Calculated properties

Crystal & Theory & Remark & Result \\
\hline
step in which adsorbed CH₃C(CH)O and adsorbed O react to give adsorbed CH₃C(C)O and adsorbed OH on Mo(110) & harmonic transition-state theory on optB88-vdW//rev-vdW-DF2 & the same calculation in rev-vdW-DF2 missed its lab check on barriers & log10 of the site-normalized forward rate constant in s⁻¹ at unit coverages, 200 °C 0.0; log10 of the site-normalized forward rate constant in s⁻¹ at unit coverages, 300 °C 2.3; log10 of the site-normalized forward rate constant in s⁻¹ at unit coverages, 400 °C 3.9; log10 of the reverse reaction rate per site in s⁻¹ at unit coverages and 300 °C 9.3 \\
CH₃CH₂CH₂CH₂* → CH₃CH₂CH₂CH* + H* on Ru(101̄5) & harmonic transition-state theory on r²SCAN+rVV10//rev-vdW-DF2 & the same calculation in rev-vdW-DF2 missed its lab check on barriers & log10 k_f(200 °C) in s⁻¹ 8.7; log10 k_f(300 °C) in s⁻¹ 9.5; log10 k_f(400 °C) in s⁻¹ 10.0; log10 of the reverse reaction rate per site in s⁻¹ at unit coverages and 300 °C 6.6 \\
HCOOH* → CHOH* + O* on Rh(111) & harmonic transition-state theory on rev-vdW-DF2 & this method missed its lab check on barriers & log10 k_f(200 °C) in s⁻¹ 1.3; log10 k_f(300 °C) in s⁻¹ 3.2; log10 k_f(400 °C) in s⁻¹ 4.5; log10 of the reverse reaction rate per site in s⁻¹ at unit coverages and 300 °C 5.2; base-10 logarithm of the reactive sticking coefficient at 300 °C -7.0 \\